Calculated properties

formula	method	remark	result
Fm-3m Au(111) on Fm-3m Ba2MgWO6(111)	r2SCAN+rVV10	this method failed a lab check: work of separation	work of separation 0.860 J/m²
Pm-3m LuPd(110)/I4/mmm Ba<sub>2</sub>HfS<sub>4</sub>(001) interface	r2SCAN+rVV10	this method failed a lab check: work of separation	work of separation 1.44 J/m²
P63/mmc Hf3Al3C5(0001) on I4/mmm TiAl3(001)	r2SCAN+rVV10	-	work of separation 3.00 J/m²; shortest distance across 2.63 Å; contact potential -0.923 eV
I-42d copper indium sulfide (110)/Pnma La<sub>2</sub>TiO<sub>5</sub>(100) interface, lattice match 2	r2SCAN+rVV10	-	work of separation 1.32 J/m²; shortest distance across 2.02 Å; interface dipole 1.52 eV
Pnma germanium monosulfide (100)/Cm ScAl<sub>3</sub>N<sub>4</sub>(010) [wurtzite (11-20)] interface, lattice match 2	r2SCAN+rVV10	-	work of separation 1.21 J/m²; shortest distance across 1.96 Å; interface dipole 1.28 eV
F-43m TmNiSb(110)/R-3m RbErO<sub>2</sub>(10-14) interface	r2SCAN+rVV10	-	work of separation 0.964 J/m²; shortest distance across 2.00 Å; interface dipole 2.98 eV
Fm-3m xenon(111)/P6<sub>3</sub>/mmc BaAgP(11-20) interface, lattice match 3	r2SCAN+rVV10	-	work of separation 0.200 J/m²; shortest distance across 4.04 Å; interface dipole -0.347 eV
P-4m2 InGaP<sub>2</sub>(100) [zincblende (110)]/C2/c zirconium molybdate (001) interface	r2SCAN+rVV10	-	work of separation 0.618 J/m²; shortest distance across 1.97 Å; interface dipole 0.0797 eV
P-1 HZO(001) [baddeleyite (001)]/Pca2<sub>1</sub> hafnium oxide (100) interface	r2SCAN+rVV10	-	work of separation 3.54 J/m²; shortest distance across 2.13 Å; interface dipole -0.426 eV
Pnna tin tungstate (110)/P4<sub>2</sub>/mnm tin dioxide (100) interface, lattice match 3	r2SCAN+rVV10	-	work of separation 0.860 J/m²; shortest distance across 1.99 Å; interface dipole 0.111 eV
Im-3m lithium(100)/Im-3m cesium(100) interface	r2SCAN+rVV10	-	work of separation 0.305 J/m²; shortest distance across 3.59 Å; contact potential 1.07 eV
R-3m NaScO<sub>2</sub>(0001)/F-43m gallium arsenide (110) interface	r2SCAN+rVV10	-	work of separation 0.344 J/m²; shortest distance across 2.87 Å; interface dipole -1.57 eV
C2/m tantalum diantimonide (001)/Fd-3m gadolinium stannate (110) interface	r2SCAN+rVV10	this method failed a lab check: work of separation	work of separation 2.17 J/m²
Im-3m tantalum(110)/I4/mmm Ba<sub>2</sub>ZnN<sub>2</sub>(001) interface, lattice match 3	r2SCAN+rVV10	this method failed a lab check: work of separation	work of separation 2.24 J/m²
P21/m In6S7(101) on Fd-3m Si(110)	r2SCAN+rVV10	-	work of separation 1.39 J/m²; shortest distance across 2.19 Å; interface dipole -0.0887 eV
Im-3m iron(100)/I4/mmm NbPd<sub>3</sub>(001) interface	r2SCAN+rVV10	-	work of separation 5.18 J/m²; shortest distance across 2.63 Å; contact potential -0.816 eV
Fm-3m CaF2(111) on Cmc21 Si2N2O(010)	r2SCAN+rVV10	-	work of separation 1.35 J/m²; shortest distance across 1.67 Å; interface dipole -1.98 eV
Fm-3m Pt(110) on Cmcm Y3Ge4(001)	r2SCAN+rVV10	-	work of separation 4.75 J/m²; shortest distance across 2.40 Å; contact potential 2.46 eV
interface between iridium(111) and strontium oxide (001)	r2SCAN+rVV10	this method failed a lab check: a work of adhesion's change between two substrates	work of separation 1.03 J/m²; work of adhesion (at most twice the metal's surface energy) 1.03 J/m²; contact angle 130 degrees
P6<sub>3</sub>mc indium nitride (10-10)/F-43m aluminum phosphide (100) interface	r2SCAN+rVV10	-	work of separation 2.18 J/m²; shortest distance across 1.83 Å; interface dipole -0.753 eV
P6422 TaSi2(0001) on I4/mcm CuAl2(110), fit 2	r2SCAN+rVV10	-	work of separation 2.82 J/m²; shortest distance across 2.39 Å; contact potential -0.0561 eV
Fmmm Cs2P3(111) on P63/mmc MoSe2(0001)	r2SCAN+rVV10	-	work of separation 0.309 J/m²; shortest distance across 3.49 Å; interface dipole -1.80 eV
Cmcm ZrSi2(021) on C2/m BiS2(110)	r2SCAN+rVV10	this method failed a lab check: work of separation	work of separation 1.46 J/m²
P4/nmm actinium oxychloride (001)/C2/m gallium oxide (100) interface	r2SCAN+rVV10	-	work of separation 0.334 J/m²; shortest distance across 2.74 Å; interface dipole -0.301 eV
P6/mmm LaZn5(11-21) on Fm-3m TaN(100)	r2SCAN+rVV10	-	work of separation 1.95 J/m²; shortest distance across 2.13 Å; contact potential 0.802 eV
Fm-3m lithium antimonide (110)/P4<sub>2</sub>/mnm titanium dioxide (110) interface	r2SCAN+rVV10	-	work of separation 1.60 J/m²; shortest distance across 1.85 Å; interface dipole -0.580 eV
P6<sub>3</sub>22 nickel nitride (0001)/Fm-3m diiridium phosphide (111) interface	r2SCAN+rVV10	-	work of separation 3.77 J/m²; shortest distance across 2.34 Å; contact potential 0.300 eV
Pm-3m potassium tantalate (110)/F-43m zinc selenide (110) interface	r2SCAN+rVV10	-	work of separation 0.869 J/m²; shortest distance across 2.05 Å; interface dipole -1.93 eV
Pnma SrRuO3(010) on I41/amd TiO2(112)	r2SCAN+rVV10	this method failed a lab check: work of separation	work of separation 1.59 J/m²
P2<sub>1</sub>/m tantalum triselenide (001)/P-3m1 hafnium diselenide (0001) interface	r2SCAN+rVV10	this method failed a lab check: work of separation	work of separation 0.269 J/m²
Pm-3m AuZn(110)/Fm-3m silver(100) interface, lattice match 4	r2SCAN+rVV10	-	work of separation 2.15 J/m²; shortest distance across 2.56 Å; contact potential 0.594 eV
I4<sub>1</sub>/amd terbium vanadate (100)/P6<sub>3</sub>/mmc molybdenum ditelluride (0001) interface	r2SCAN+rVV10	-	work of separation 0.379 J/m²; shortest distance across 3.12 Å; interface dipole 0.254 eV